{"compound": "ZnGe2Sb2", "space_group": "C2/m", "method": "r²SCAN+rVV10", "mean atomic volume [Å³ per atom]": 27}
{"compound": "AcN", "space_group": "Fm-3m", "method": "r²SCAN", "mean atomic volume [Å³ per atom]": 21}
{"compound": "TaSiO4", "space_group": "P1", "method": "r²SCAN", "mean atomic volume [Å³ per atom]": 14}
{"compound": "TiTaN", "space_group": "P3m1", "method": "r²SCAN", "mean atomic volume [Å³ per atom]": 13}